{"formula": "HfZrO4", "sg": "Pc", "case": "Mg on Hf's site next to Sr on Hf's site, polar orthorhombic phase, Hf and Zr in alternate (001) planes, charge -1, spin 1/2, about C1 symmetry, nucleus: Sr with 7 O at 2.32 to 2.49 Å, part of the defect, 3.2 Å from the atom with the most spin", "xc": "HSE06", "remark": "this charge is never the stable one; the sign means little, as η is near 1", "quadrupole coupling eQVzz/h of ⁸⁷Sr [MHz]": -61.2, "field-gradient asymmetry η": 0.96}
{"formula": "tetragonal SrTiO3", "sg": "I4/mcm", "case": "complex of an Al dopant on a Ti site and interstitial H (Al(Ti)–H(i)), charge +1, spin 1/2, about C1 symmetry, nucleus: Sr with 1 H at 2.44 Å and 11 O at 2.54 to 2.87 Å, 2.85 Å from the atom with the most spin", "xc": "DD-PBE0 on HSE06 geometries", "remark": "some of the distortion may be the host's own; the sign means little, as η is near 1", "quadrupole coupling eQVzz/h of ⁸⁷Sr [MHz]": 12.9}
{"formula": "monoclinic ZrO2", "sg": "P21/c", "case": "Sr on Zr's site next to a vacancy of O, charge -1, spin 1/2, on the O site with 3 Zr at a mean 2.09 Å, about C1 symmetry, nucleus: Sr with 6 O at 2.29 to 2.53 Å, part of the defect, 3.78 Å from the atom with the most spin", "xc": "DD-PBE0 on HSE06 geometries", "quadrupole coupling eQVzz/h of ⁸⁷Sr [MHz]": 94.5, "net spin on the atom (in its Voronoi cell) [electrons]": 0.149}